DFT results

Task: estimate the r²SCAN result for Mo3SeS3 (R-3, #148).
Answer: net magnetization 0.0 Bohr magnetons per atom

Q: What does r²SCAN give for Ba(OH)2·H2O (Pmc21, #26)?
A: The ρ_calc is 3.70 g cm⁻³, the energy above the lowest-energy combination of other phases is -4 meV/atom and the cohesive energy (E_coh) is 4.11 eV/atom.
Measurements on Ba(OH)2(H2O) (phase not stated) find a density of 3.743 g/cm³ (powder, relative density).

Q: What does r2SCAN+D4 give for AsF3 (R3c, #161)?
A: The ρ_calc is 3.25 g cm⁻³ and the energy above the lowest-energy combination of other phases is 31 meV/atom.

Task: estimate the r²SCAN result for BaZnPH (P4/nmm).
Answer: net magnetization 0.0 Bohr magnetons per atom

Task: estimate the r2SCAN+rVV10 result for Cs2CrPS5 (P21/m, #11).
Answer: net magnetization 0.0 Bohr magnetons per atom

Q: What does r²SCAN give for Th3PaO8 (R-3m, #166) (species: Ti)?
A: The energy given off on taking up solid Ti is 0.12 eV per Ti atom and the weight gain in the first step of titanium uptake is 27.2 %.

Task: estimate the PBE result for CsVCl6 (C2/c, #15).
Answer: average volume per atom 31 A^3/atom

Q: What does r2SCAN+rVV10 give for KNaSnSb2 (I-4m2, #119)?
A: The net magnetization is 0.0 Bohr magnetons per atom.

Q: What does r2SCAN+rVV10 give for RbTaCl6 (Fm-3m, #225)?
A: The net magnetization is 0.0 Bohr magnetons per atom.

Q: What does r²SCAN give for CaMnCoGe2 (P4/mmm, #123)?
A: The ΔHf is -0.4 eV/atom.

Q: What does PBE give for ScNiZn (Pnma)?
A: The average volume per atom is 16 A^3/atom.

Task: estimate the r2SCAN+rVV10 result for CoFe3O6 (R3).
Answer: largest atomic magnetic moment 3.72 μB, magnetization 0.61 T and energy by which FM order is favored over the best competing order -261 meV per magnetic atom

Q: What does HSE06 give for CaVF7 (Imma, #74)?
A: The calculated band-gap energy is 3.6 eV.

Task: estimate the r²SCAN result for MgMn2Cr2Se6 (R-3).
Answer: ΔHf -0.9 eV/atom

Task: estimate the r2SCAN+U result for Rb4Cr2I7Br2 (Pm, #6) (remark: the magnetic order is undecided).
Answer: largest atomic magnetic moment 3.57 μB, magnetization 0.00 T and energy by which FM order is favored over the best competing order -1 meV per magnetic atom

Q: What does r2SCAN+U give for Co19O20 (P-1, #2)?
A: The average volume per atom is 10 A^3/atom.